Computed values

Task: estimate the DFT-PBEsol result for Sn2Pb2Ca3SrO12 (No. 1).
Answer: volume 13 Å³ per atom

Task: estimate the DFT-PBEsol result for TaCu3 (Pm-3m).
Answer: volume 13 Å³ per atom

Q: What does r2SCAN+rVV10 give for GaCd2NaO4 (No. 121) (remark: doubtful: it relaxed to a cell whose proportions differ from the given one's by over 8%)?
A: The volume is 14 Å³ per atom.

Task: estimate the DFT (LDA) result for Cd2ZrO4 (Imma).
Answer: volume 14 Å³ per atom

Q: What does SevenNet-l3i5 (machine-learned potential) give for InSeO3F (No. 11)?
A: The volume is 16 Å³ per atom.

Q: What does DFT-PBEsol give for BaNiF6 (R-3m) (-1% uniaxial strain along [1-100])?
A: The volume is 13 Å³ per atom.

Task: estimate the DFT-r2SCAN result for NbHfN2 (No. 187) (3 + 3 superlattice).
Answer: volume 11 Å³ per atom

Task: estimate the SevenNet-l3i5 (machine-learned potential) result for CdSrOTe (No. 186).
Answer: volume 27 Å³ per atom

Task: estimate the BEEF-vdW result for BaAgSn (C2).
Answer: volume 31 Å³ per atom

Task: estimate the DFT-PBEsol result for Ga4N2PAs (P-42m).
Answer: volume 16 Å³ per atom

Task: estimate the PET-OMat-S (machine-learned potential) result for TiMnRhSn (F-43m).
Answer: volume 15 Å³ per atom

Q: What does vdW-DF3-opt2 give for WCu3 (P63/mmc)?
A: The volume is 13 Å³ per atom.

Task: estimate the vdW-DF3-opt1 result for NiCo3Si2 (No. 115).
Answer: volume 12 Å³ per atom

Task: estimate the DFT-PBEsol result for ScLu3B8 (No. 191) (+1% biaxial strain in the (11-20) plane).
Answer: volume 11 Å³ per atom

Q: What does PET-OMAD-S (machine-learned potential) give for CaAu2Al (R-3m)?
A: The volume is 21 Å³ per atom.

Task: estimate the DFT-PBEsol result for In4ZnMgO8 (No. 160).
Answer: volume 13 Å³ per atom

Q: What does DFT-r2SCAN give for CdZr3C (No. 221)?
A: The volume is 19 Å³ per atom.

Task: estimate the PET-OMat-S (machine-learned potential) result for Pt8Cu (I4/mmm).
Answer: volume 15 Å³ per atom

Task: estimate the DFT-PBEsol result for Mg2BaN2 (No. 164) (at 6 GPa).
Answer: volume 15 Å³ per atom

Task: estimate the r2SCAN+D3(BJ) result for Sn4Te2S3Se3 (No. 156).
Answer: volume 27 Å³ per atom

Q: What does DFT-HSE06 give for Cs2Ni2CoS4 (Fmmm)?
A: The volume is 25 Å³ per atom.

Task: estimate the DFT-PBEsol result for Nb2LiNaO4 (No. 187) (2 + 2 superlattice).
Answer: volume 10 Å³ per atom

Q: What does r2SCAN+rVV10 give for Zn2AcPN4 (No. 121) (+2.25% biaxial strain in the (100) plane)?
A: The volume is 13 Å³ per atom.

Q: What does TM give for MgLa2 (Cmcm)?
A: The volume is 33 Å³ per atom.